interstitial hydrogen near the interface of SiO2 with Si0.75Ge0.25(001) pseudomorphically strained to Si (interface 2, 6.8 Å into the Si0.75Ge0.25, charge-dependent bonding: 1 Ge + 1 Si (q = +1), 1 Si (q = -1)) was studied in HSE06 (remark: one site in one model; a metastable level; this method missed its lab check), where its +1/0 trap level above the Si0.75Ge0.25 valence band edge equals 0.66 eV, its (+1/0) charge transition level below the CBM of Si0.75Ge0.25 equals 0.26 eV, its thermodynamic charge-state transition energy (+1/0) measured from the valence band top of amorphous SiO2 equals 5.07 eV and its (+1/0) charge transition level below the CBM of amorphous SiO2 equals 2.40 eV. Within HSE06, a Si vacancy near the interface of pseudomorphic Si0.75Ge0.25 on Si(001) (d = 2.1 Å from interface 1 into Si0.75Ge0.25, NN: 4 Si) (remark: one site in one model; this method missed its lab check) is found to have a -1/-2 trap level above the Si0.75Ge0.25 valence band edge of 0.63 eV, a (-1/-2) charge transition level below the CBM of Si0.75Ge0.25 of 0.28 eV, a trap energy ET − EV for the -1/-2 transition, referenced to the Si valence band of 0.89 eV and an E_CBM(Si) − ε(-1/-2) of 0.23 eV. the H interstitial near the interface between HfO2/SiO2 and Si0.75Ge0.25(001) strained to Si (1.6 Å into the amorphous SiO2 from interface 1, the upper (001) face of Si0.75Ge0.25 against SiO2, bonded to 1 O at charge +1, bonded to 1 Si at charge -1) was studied in HISS (remark: one site in one model; one charge is only metastable; a lower state of another sort isn't counted; the same calculation in HSE06 missed its lab check), where its 0/-1 trap level above the Si0.75Ge0.25 valence band edge equals -1.18 eV.